Simulation summary

## hexagonal TaSi$_{2}$
DFT-LDA results
lattice parameter along the a axis: 4.732 angstrom
c-axis lattice parameter: 6.517 angstrom
expt.: a = 4.784 Å (hexagonal)

## orthorhombic SrZrO$_{3}$ [Pnma]
vdW-DF2 results
formation enthalpy: -3.68 eV/atom
expt.: formation enthalpy = -1767.3 kJ/mol (298 K)